First-principles data

Within HSE06, BeCdSn2P4 in I-42m is found to have a calculated min. direct gap of 1.42 eV, a calculated energy gap including spin-orbit interaction of 1.31 eV, a mass per unit volume of 4.49 g cm⁻³ and a formation energy with respect to competing phases of 22 meV/atom.